LaMg4Sr (space group F-43m, No. 216) by PBEsol => B0 32 GPa
Al3IrTa2 (space group P6_3/mmc, No. 194) by PBEsol => B0 199 GPa
BrCl4I3 (space group Pm, No. 6) by rVV10 => B0 12 GPa
Co2NiPtZr8 (space group P422, No. 89) by PET-OMat-S (machine-learned potential) => B0 116 GPa
Ba4Cl5Sb (space group Immm, No. 71) by PET-OMat-S (machine-learned potential) => B0 22 GPa
MoNb6 (space group C2/m, No. 12) by PBEsol => B0 193 GPa
Co3IrSc2 (space group R-3m, No. 166) by r²SCAN => B0 192 GPa
AgAuIr2Sn8 (space group I4/mmm, No. 139) by HISS => B0 93 GPa
Pt4Ti (space group I4/m, No. 87) by EAM (force field) => B0 237 GPa
C6Mo3TiV2 (space group P3m1, No. 156) by PBEsol => B0 331 GPa
titanium orthosilicate (TiSiO4) (space group C222_1, No. 20) by rigid-ion Morse (force field) => B0 108 GPa
In2O8SbW (space group Cmmm, No. 65) by SevenNet-0 (machine-learned potential) => B0 177 GPa
LiNa3Se2 (space group P-4m2, No. 115) by MACE-MPA-0 (machine-learned potential) => B0 27 GPa
HfLaRh2 (space group P4/mmm, No. 123) by PET-OMat-S (machine-learned potential) => B0 118 GPa
BaMgAu2Sn (space group I-4m2) by HSE06 => B0 58 GPa
GeMg4N8Sn3 (space group P1, No. 1) by PBEsol => B0 133 GPa